isolated neutral Nb–Sb diatomic system, lowest-lying state found, classical elastic scattering, repulsive part of the interaction, vs. relative kinetic energy
functional: scalar-relativistic LDA
remark: not checked against measurements
momentum-transfer cross section (at 100 eV): 5.38 Å²
momentum-transfer cross section (at 300 eV): 3.38 Å²
momentum-transfer cross section (at 1000 eV): 1.87 Å²
momentum-transfer cross section (at 3000 eV): 1.01 Å²

adsorbate-free TiN(100), ordered monolayer of the thiol C18H38S (R-SH → RS* + ½ H2, R = octadecyl), areal density 3.74 nm⁻², 1-molecule supercell
functional: optB88-vdW on rev-vdW-DF2 geometries
remark: not checked against measurements
reaction energy per molecule (from the uncoated surface and the gas, negative if favourable): -3.27 eV

an O vacancy in amorphous In-Zn oxide (In:Zn = 5:1), 174-atom sample no. 4, Fermi level at the conduction band minimum, against ½O2
functional: HSE06 (relaxed in HSE06)
remark: a learned potential made the glass; not checked against measurements; corrected for the glass's own relaxation
lowest formation energy plus long-range migration barrier (charge +2): 2.32 eV

the reaction MoO* → Mo* + O* on Si-terminated Mo5Si3(110)
functional: rev-vdW-DF2
remark: the saddle has no imaginary mode on a rigid slab
Mo-O distance in the transition state (breaking bond): 3.71 Å
net Bader charge on the adsorbate in the transition state: -0.94 e
zero-point correction to the forward barrier: -0.02 eV

the gas-phase reaction Zr(vinyl)4 → Zr(vinyl)3 + vinyl
functional: a collision-limit estimate on PBE0-D3(BJ)
remark: not checked against measurements
log10 of an upper bound on the high-pressure rate constant in s⁻¹ (200 °C): -14.3
log10 of an upper bound on the high-pressure rate constant in s⁻¹ (300 °C): -8.5
log10 of an upper bound on the high-pressure rate constant in s⁻¹ (400 °C): -4.4

bulk solid phase of MgCl2 [R-3m], etch reaction MgCl2(s) + 2 H2(g) → MgH2(g) + 2 HCl(g)
functional: r2SCAN+rVV10
overall reaction energy per atom removed: 6.61 eV

O dangling bond (backed by one Al) near the interface of amorphous Al2O3 on monolayer MoS2, d_int = 0.3 Å (in a-Al2O3, from interface #2)
functional: HSE06+D3(BJ)
remark: one site in one model; a metastable level; includes a wider rearrangement of the stack; the carrier is trapped on other atoms nearby; not converged with the cell's size; this method missed its lab check
transition level above valence band of monolayer MoS2 (+1/0): 1.78 eV
transition level below conduction band of monolayer MoS2 (+1/0): 0.34 eV
transition level above valence band of amorphous Al2O3 (+1/0): 2.90 eV
transition level below conduction band of amorphous Al2O3 (+1/0): 2.54 eV

BHN(C(CH3)(NCH3))(CH3) on a (10-15)-oriented Ru surface
functional: rev-vdW-DF2
remark: a bond is so stretched that an adsorbate may be little more than its pieces
net Bader charge on the adsorbate: -0.20 e
work function change on adsorption (one adsorbate per 1.35 nm²): -1.03 eV
highest harmonic wavenumber of the adsorbate: 3060 cm-1

bixbyite indium oxide, Al incorporated on the In sublattice (Al_In), In(S6) site, q = +2
functional: r2SCAN
distance from Al to O (the nearest O): 1.84 Å
stretching force constant between Al and O (the nearest O): 8.1 eV/Å²
distance from Al to O (the 2nd nearest O): 1.85 Å
stretching force constant between Al and O (the 2nd nearest O): 7.3 eV/Å²
distance from Al to O (the 3rd nearest O): 1.87 Å
stretching force constant between Al and O (the 3rd nearest O): 8.7 eV/Å²

clean (010)-oriented α-MoO3 slab, ligand transfer O* + SF4 → O-SF3* + F*, which hands F to a top Mo atom (originally bonded to 6 O), simulation cell with a 1.29 nm² cross-section parallel to the surface
functional: r2SCAN+rVV10
remark: the slab may be too thin
F-Mo distance at the transition state (a bond that the reaction forms): 2.10 Å
S-O distance at the transition state (a bond that the reaction forms): 2.14 Å
S-F distance at the transition state (a bond that the reaction breaks): 2.22 Å
lower bound on the transition state's imaginary frequency: 58 cm-1

ordered Hf0.5Zr0.5O2 [P-1], Au incorporated on the Zr sublattice (Au_Zr), alloy with an ordered atomic arrangement
functional: r2SCAN with HSE06 band edges
remark: such peaks were too low in GaN
emission peak if radiative (hole capture at charge -2): 2.21 eV

2H-aluminum nitride, vacancy–H defect pair (V_Al–H_i), charge +1, spin 3/2, about Cs symmetry, nucleus: N with 3 Al at 1.88 to 1.90 Å, with the most spin, mean of 3 alike
functional: r2SCAN on HSE06 geometries
remark: a state with opposed spins is lower; the ground state is unsure; in a test radical the isotropic part was over 25% off the all-electron value
isotropic ¹⁴N hyperfine coupling a: 16.0 MHz
axial ¹⁴N hyperfine coupling b (A∥ = a + 2b): 12.3 MHz